Crystal; Space group; System; Theory; Remark; Result
clean, dimerized Si0.5Ge0.5(100) with p(2x2) dimer buckling; -; "C atom (in C2H5; bonded to 3 H and C) of reacted ZnEt2 (split into C2H5Zn (on Ge) and C2H5 (on Si)), surface concentration Γ = 0.82 nm⁻²"; r²SCAN on r²SCAN+rVV10 geometries; "one random arrangement of the alloy; other products may be lower"; "Bader charge on C in the ground state -0.01 e; Bader charge of C with the core hole (hole charge included) -1.12 e; adsorbate's uptake of Bader electrons in response to core ionisation (overstates the charge transfer) 0.14"
extra O atom at an interstitial site near the amorphous HfO2/amorphous Al2O3 interface; -; 0.9 Å into the amorphous HfO2 from interface 1, bonded to 1 Hf + 1 O at charge +2, bonded to 2 Al + 1 Hf at charge -2; HISS; "one site in one model; a metastable level in HSE06; not converged with the cell's size; its depth differs with its charge; the same calculation in HSE06 missed its lab check"; (-1/-2) charge transition level above the VBM of amorphous HfO2 1.61 eV
a-Ga-Zn-O (cation ratio Ga:Zn = 1:5); -; "O atom (of a hydroxyl; neighbours Zn at 2.01 Å (which has 4 O), Zn at 2.03 Å (3 O), Zn at 2.06 Å (4 O); H at 0.980 Å; 0.98 Å from the defect) at interstitial H (charge -1; as a hydroxyl; nearest metals Zn at 2.4 Å, Zn at 2.5 Å, Zn at 2.5 Å, Zn at 2.6 Å and Ga at 2.8 Å)"; HSE06 on r²SCAN geometries; "such values missed their lab check; a learned potential made the glass; metals trap two of the electrons, and in HSE06 such forms are almost never as stable as charge +1; includes a lasting rearrangement of the glass"; "¹⁷O C_Q -5.15 MHz; EFG asymmetry parameter η 0.11"
substitutional Ga on the As site near the interface of HfO2 on GaAs(110); -; site 3.1 Å inside GaAs from interface 1, where the upper (110) face of GaAs meets HfO2, with 4 Ga nearest neighbours; DFT-r2SCAN; "one site in one model; one charge is only metastable; the same calculation in HSE06 missed its lab check"; E(+1/0) − EV, with EV of GaAs -0.04 eV
Ce-substituted InGaZnO4 (R3m, 11.1% of the Zn sublattice, 1.4×10²¹ cm⁻³); -; Ga and Zn on separate crystal planes, periodically arranged neutral dopants, cell fixed to the undoped r2SCAN one, spin-orbit interaction omitted; LAK on r²SCAN geometries; not checked against measurements; "band velocity at EF normalised to the undoped value after correction for band folding by the dopant array 0.97; unfolded spectral weight at the Fermi wave vector kF 93 %; Ce-projected weight of the band at EF 3.2 %; wavefunction weight of the undoped band on the replaced atom at kF 0.9 %"
m-hafnium oxide; -; nearest-neighbor Ta_Hf–Zr_Hf pair, charge -1, spin 1, about C1 symmetry, nucleus: Zr with 7 O at 2.06 to 2.29 Å, part of the defect, 3.33 Å from the atom with the most spin; PBEsol on HSE06 geometries; "hardly checked against measurements for such a metal; the isotropic part lacks core polarization"; Zr-91 spin-dipolar hyperfine constant A_dip (A∥ = A_iso + 2A_dip) 1.62 MHz
tantalum hemicarbide (Ta2C); P-3m1, No. 164; F trapped at a vacancy of Ta, fluorine with 3 Ta in its first coordination shell; r²SCAN+rVV10 on rescaled r²SCAN geometries; not checked against measurements; "binding energy of interstitial fluorine to the vacancy excluding ZPE (positive for attraction) 2.90 eV; zero-point-corrected vacancy binding energy E_bind of interstitial F (ZPE from r2SCAN, positive when binding is favorable) 2.94 eV"
interstitial nitrogen at the (114)/[1-10] symmetric tilt boundary in WSi2 (C11b structure); -; one impurity atom per 0.82 nm²; DFT-r2SCAN; not checked against measurements; "ΔW_sep per solute atom (Rice-Wang), as-cleaved solute site, negative for embrittlement -1.63 eV; ΔW_sep (solute at its as-cleaved surface site) -0.32 J/m2; interstitial free-surface segregation energy relative to bulk WSi2, solute left where the cleavage places it (negative when bound) -4.19 eV"